Calculated properties

Al₂Ti₂SnSi₂O₁₃ (P312, trigonal), temperature: 300, mass of: Sn, mass: 47.9 by Boltzmann equation in r2SCAN, with Sn's mass set to 47.9 → off-diagonal share of the phonon thermal conductivity at 300 K from r2SCAN Boltzmann transport with one atomic species assigned a different mass 3.00 %, 4-phonon to total scattering rate ratio τ_4ph⁻¹/τ_tot⁻¹ for heat-carrying modes with one element's mass rescaled (phonon BTE, r2SCAN, 300 K) 3.0 %, mean free path Λ50 at which the normalized cumulative κ_lat reaches 0.5 (r²SCAN BTE, one element's mass modified, T = 300 K) 114.1 nm, lattice thermal conductivity along the a axis at 300 K from the Boltzmann transport equation in r2SCAN with the atomic mass of one element changed 18.02 W m⁻¹ K⁻¹, r2SCAN lattice thermal conductivity κ_lat in the b direction at 300 K from the Boltzmann transport equation with one element's mass altered 18.02 W m⁻¹ K⁻¹, c-axis lattice thermal conductivity at 300 K from the Boltzmann transport equation in r2SCAN with the atomic mass of one element altered 11.85 W m⁻¹ K⁻¹
tetragonal PtS, temperature: 300, mass of: S, mass: 79.0 by Boltzmann equation in r2SCAN, with S's mass set to 79 → off-diagonal share of the phonon thermal conductivity at 300 K from r2SCAN Boltzmann transport with one atomic species assigned a different mass 0.12 %, 4-phonon to total scattering rate ratio τ_4ph⁻¹/τ_tot⁻¹ for heat-carrying modes with one element's mass rescaled (phonon BTE, r2SCAN, 300 K) 7.4 %, mean free path Λ50 at which the normalized cumulative κ_lat reaches 0.5 (r²SCAN BTE, one element's mass modified, T = 300 K) 227.2 nm, lattice thermal conductivity along the a axis at 300 K from the Boltzmann transport equation in r2SCAN with the atomic mass of one element changed 53.77 W m⁻¹ K⁻¹, r2SCAN lattice thermal conductivity κ_lat in the b direction at 300 K from the Boltzmann transport equation with one element's mass altered 53.77 W m⁻¹ K⁻¹, c-axis lattice thermal conductivity at 300 K from the Boltzmann transport equation in r2SCAN with the atomic mass of one element altered 50.87 W m⁻¹ K⁻¹
CaAl₂Sb₂ (calcium aluminum antimonide) (R3̄m, rhombohedral), temperature: 300, mass of: Ca, mass: 173.0 by Boltzmann equation in r2SCAN+rVV10, with Ca's mass set to 173 → off-diagonal share of the phonon thermal conductivity at 300 K from r2SCAN Boltzmann transport with one atomic species assigned a different mass 1.40 %, 4-phonon to total scattering rate ratio τ_4ph⁻¹/τ_tot⁻¹ for heat-carrying modes with one element's mass rescaled (phonon BTE, r2SCAN, 300 K) 14.7 %, mean free path Λ50 at which the normalized cumulative κ_lat reaches 0.5 (r²SCAN BTE, one element's mass modified, T = 300 K) 22.7 nm, lattice thermal conductivity along the a axis at 300 K from the Boltzmann transport equation in r2SCAN with the atomic mass of one element changed 5.05 W m⁻¹ K⁻¹, r2SCAN lattice thermal conductivity κ_lat in the b direction at 300 K from the Boltzmann transport equation with one element's mass altered 5.05 W m⁻¹ K⁻¹, c-axis lattice thermal conductivity at 300 K from the Boltzmann transport equation in r2SCAN with the atomic mass of one element altered 4.56 W m⁻¹ K⁻¹
Zn₃SiP₂Se₂ (P4̄m2, tetragonal), temperature: 300, mass of: Si, mass: 72.6 by Boltzmann equation in r2SCAN+rVV10, with Si's mass set to 72.6 → off-diagonal share of the phonon thermal conductivity at 300 K from r2SCAN Boltzmann transport with one atomic species assigned a different mass 0.61 %, 4-phonon to total scattering rate ratio τ_4ph⁻¹/τ_tot⁻¹ for heat-carrying modes with one element's mass rescaled (phonon BTE, r2SCAN, 300 K) 12.0 %, mean free path Λ50 at which the normalized cumulative κ_lat reaches 0.5 (r²SCAN BTE, one element's mass modified, T = 300 K) 211.8 nm, lattice thermal conductivity along the a axis at 300 K from the Boltzmann transport equation in r2SCAN with the atomic mass of one element changed 19.06 W m⁻¹ K⁻¹, r2SCAN lattice thermal conductivity κ_lat in the b direction at 300 K from the Boltzmann transport equation with one element's mass altered 19.06 W m⁻¹ K⁻¹, c-axis lattice thermal conductivity at 300 K from the Boltzmann transport equation in r2SCAN with the atomic mass of one element altered 12.48 W m⁻¹ K⁻¹
ordered Hg₀.₅Zn₀.₅Te (I4̄2d, tetragonal), temperature: 300, mass of: Hg, mass: 65.4 by Boltzmann equation in r2SCAN+rVV10, with Hg's mass set to 65.4 → off-diagonal share of the phonon thermal conductivity at 300 K from r2SCAN Boltzmann transport with one atomic species assigned a different mass 6.09 %, 4-phonon to total scattering rate ratio τ_4ph⁻¹/τ_tot⁻¹ for heat-carrying modes with one element's mass rescaled (phonon BTE, r2SCAN, 300 K) 34.6 %, mean free path Λ50 at which the normalized cumulative κ_lat reaches 0.5 (r²SCAN BTE, one element's mass modified, T = 300 K) 37.6 nm, lattice thermal conductivity along the a axis at 300 K from the Boltzmann transport equation in r2SCAN with the atomic mass of one element changed 2.17 W m⁻¹ K⁻¹, r2SCAN lattice thermal conductivity κ_lat in the b direction at 300 K from the Boltzmann transport equation with one element's mass altered 2.17 W m⁻¹ K⁻¹, c-axis lattice thermal conductivity at 300 K from the Boltzmann transport equation in r2SCAN with the atomic mass of one element altered 1.99 W m⁻¹ K⁻¹
MgBeC (magnesium beryllium carbide) (P4/nmm, tetragonal), temperature: 300, mass of: Mg, mass: 1.0 by Boltzmann equation in r2SCAN+rVV10, with Mg's mass set to 1 → off-diagonal share of the phonon thermal conductivity at 300 K from r2SCAN Boltzmann transport with one atomic species assigned a different mass 0.32 %, 4-phonon to total scattering rate ratio τ_4ph⁻¹/τ_tot⁻¹ for heat-carrying modes with one element's mass rescaled (phonon BTE, r2SCAN, 300 K) 16.3 %, mean free path Λ50 at which the normalized cumulative κ_lat reaches 0.5 (r²SCAN BTE, one element's mass modified, T = 300 K) 42.0 nm, lattice thermal conductivity along the a axis at 300 K from the Boltzmann transport equation in r2SCAN with the atomic mass of one element changed 66.25 W m⁻¹ K⁻¹, r2SCAN lattice thermal conductivity κ_lat in the b direction at 300 K from the Boltzmann transport equation with one element's mass altered 66.25 W m⁻¹ K⁻¹, c-axis lattice thermal conductivity at 300 K from the Boltzmann transport equation in r2SCAN with the atomic mass of one element altered 25.70 W m⁻¹ K⁻¹
RbTlCdS₃ (rubidium thallium cadmium sulfide) (Cc, monoclinic), temperature: 300, mass of: S, mass: 79.0 by Boltzmann equation in r2SCAN+rVV10, with S's mass set to 79 → off-diagonal share of the phonon thermal conductivity at 300 K from r2SCAN Boltzmann transport with one atomic species assigned a different mass 52.35 %, 4-phonon to total scattering rate ratio τ_4ph⁻¹/τ_tot⁻¹ for heat-carrying modes with one element's mass rescaled (phonon BTE, r2SCAN, 300 K) 23.1 %, mean free path Λ50 at which the normalized cumulative κ_lat reaches 0.5 (r²SCAN BTE, one element's mass modified, T = 300 K) 13.4 nm, lattice thermal conductivity along the a axis at 300 K from the Boltzmann transport equation in r2SCAN with the atomic mass of one element changed 0.43 W m⁻¹ K⁻¹, r2SCAN lattice thermal conductivity κ_lat in the b direction at 300 K from the Boltzmann transport equation with one element's mass altered 0.44 W m⁻¹ K⁻¹, c-axis lattice thermal conductivity at 300 K from the Boltzmann transport equation in r2SCAN with the atomic mass of one element altered 0.26 W m⁻¹ K⁻¹
Ge₂Si₄As (P3̄m1, trigonal), temperature: 300, mass of: As, mass: 30.0 by Boltzmann equation in r2SCAN+D4, with As's mass set to 30 → off-diagonal share of the phonon thermal conductivity at 300 K from r2SCAN Boltzmann transport with one atomic species assigned a different mass 0.34 %, 4-phonon to total scattering rate ratio τ_4ph⁻¹/τ_tot⁻¹ for heat-carrying modes with one element's mass rescaled (phonon BTE, r2SCAN, 300 K) 6.1 %, mean free path Λ50 at which the normalized cumulative κ_lat reaches 0.5 (r²SCAN BTE, one element's mass modified, T = 300 K) 141.8 nm, lattice thermal conductivity along the a axis at 300 K from the Boltzmann transport equation in r2SCAN with the atomic mass of one element changed 55.75 W m⁻¹ K⁻¹, r2SCAN lattice thermal conductivity κ_lat in the b direction at 300 K from the Boltzmann transport equation with one element's mass altered 55.75 W m⁻¹ K⁻¹, c-axis lattice thermal conductivity at 300 K from the Boltzmann transport equation in r2SCAN with the atomic mass of one element altered 4.09 W m⁻¹ K⁻¹
rutile SnO2 (P42/mnm), temperature: 300, mass of: Sn, mass: 72.6 by Boltzmann equation in r2SCAN, with Sn's mass set to 72.6 → off-diagonal share of the phonon thermal conductivity at 300 K from r2SCAN Boltzmann transport with one atomic species assigned a different mass 0.41 %, 4-phonon to total scattering rate ratio τ_4ph⁻¹/τ_tot⁻¹ for heat-carrying modes with one element's mass rescaled (phonon BTE, r2SCAN, 300 K) 4.1 %, mean free path Λ50 at which the normalized cumulative κ_lat reaches 0.5 (r²SCAN BTE, one element's mass modified, T = 300 K) 71.7 nm, lattice thermal conductivity along the a axis at 300 K from the Boltzmann transport equation in r2SCAN with the atomic mass of one element changed 42.38 W m⁻¹ K⁻¹, r2SCAN lattice thermal conductivity κ_lat in the b direction at 300 K from the Boltzmann transport equation with one element's mass altered 42.38 W m⁻¹ K⁻¹, c-axis lattice thermal conductivity at 300 K from the Boltzmann transport equation in r2SCAN with the atomic mass of one element altered 65.11 W m⁻¹ K⁻¹
LiY3MgAs4 (R3m), temperature: 300, mass of: Y, mass: 45.0 by Boltzmann equation in r2SCAN+rVV10, with Y's mass set to 45 → off-diagonal share of the phonon thermal conductivity at 300 K from r2SCAN Boltzmann transport with one atomic species assigned a different mass 1.45 %, 4-phonon to total scattering rate ratio τ_4ph⁻¹/τ_tot⁻¹ for heat-carrying modes with one element's mass rescaled (phonon BTE, r2SCAN, 300 K) 6.8 %, mean free path Λ50 at which the normalized cumulative κ_lat reaches 0.5 (r²SCAN BTE, one element's mass modified, T = 300 K) 40.9 nm, lattice thermal conductivity along the a axis at 300 K from the Boltzmann transport equation in r2SCAN with the atomic mass of one element changed 12.59 W m⁻¹ K⁻¹, r2SCAN lattice thermal conductivity κ_lat in the b direction at 300 K from the Boltzmann transport equation with one element's mass altered 12.59 W m⁻¹ K⁻¹, c-axis lattice thermal conductivity at 300 K from the Boltzmann transport equation in r2SCAN with the atomic mass of one element altered 9.88 W m⁻¹ K⁻¹
wurtzite BeSe (P63mc), temperature: 300, mass of: Be, mass: 22.2 by Boltzmann equation in r2SCAN, with Be's mass set to 22.2 → off-diagonal share of the phonon thermal conductivity at 300 K from r2SCAN Boltzmann transport with one atomic species assigned a different mass 0.06 %, 4-phonon to total scattering rate ratio τ_4ph⁻¹/τ_tot⁻¹ for heat-carrying modes with one element's mass rescaled (phonon BTE, r2SCAN, 300 K) 6.1 %, mean free path Λ50 at which the normalized cumulative κ_lat reaches 0.5 (r²SCAN BTE, one element's mass modified, T = 300 K) 154.4 nm, lattice thermal conductivity along the a axis at 300 K from the Boltzmann transport equation in r2SCAN with the atomic mass of one element changed 53.23 W m⁻¹ K⁻¹, r2SCAN lattice thermal conductivity κ_lat in the b direction at 300 K from the Boltzmann transport equation with one element's mass altered 53.23 W m⁻¹ K⁻¹, c-axis lattice thermal conductivity at 300 K from the Boltzmann transport equation in r2SCAN with the atomic mass of one element altered 51.43 W m⁻¹ K⁻¹
BaLa4Si3O13 (P63), temperature: 300, mass of: Ba, mass: 226.0 by Boltzmann equation in r2SCAN, with Ba's mass set to 226 → off-diagonal share of the phonon thermal conductivity at 300 K from r2SCAN Boltzmann transport with one atomic species assigned a different mass 37.46 %, 4-phonon to total scattering rate ratio τ_4ph⁻¹/τ_tot⁻¹ for heat-carrying modes with one element's mass rescaled (phonon BTE, r2SCAN, 300 K) 26.5 %, mean free path Λ50 at which the normalized cumulative κ_lat reaches 0.5 (r²SCAN BTE, one element's mass modified, T = 300 K) 13.4 nm, lattice thermal conductivity along the a axis at 300 K from the Boltzmann transport equation in r2SCAN with the atomic mass of one element changed 1.27 W m⁻¹ K⁻¹, r2SCAN lattice thermal conductivity κ_lat in the b direction at 300 K from the Boltzmann transport equation with one element's mass altered 1.27 W m⁻¹ K⁻¹, c-axis lattice thermal conductivity at 300 K from the Boltzmann transport equation in r2SCAN with the atomic mass of one element altered 1.12 W m⁻¹ K⁻¹